First-principles data

* polar orthorhombic HfO2 (Pca2_1), zirconium incorporated on the hafnium sublattice neighboring lanthanum incorporated on the hafnium sublattice, charge 0, spin 1/2, about C1 symmetry, nucleus: O with 3 Hf at 2.11 to 2.24 Å and 1 La at 2.43 Å, 4.66 Å from the atom with the most spin: r2SCAN on HSE06 geometries (remark: a lower, rearranged state exists; the electron may be partly the host's own) nuclear quadrupole coupling constant of ¹⁷O -1.50 MHz, net spin within the atom's Voronoi cell 0.027 electrons
* amorphous oxide with a metal composition of In:Ga:Zn = 1:4:1, Ga atom (bonded to 4 O; 2.34 Å from the defect) at interstitial H (charge +1; as a hydroxyl; nearest metals Ga at 2.3 Å, In at 2.8 Å, Ga at 3.0 Å, Zn at 3.1 Å and Ga at 3.2 Å): HSE06 on r2SCAN geometries (remark: such values missed their lab check; a learned potential made the glass; includes a lasting rearrangement of the glass) ⁷¹Ga NMR quadrupolar coupling parameter C_Q 18.7 MHz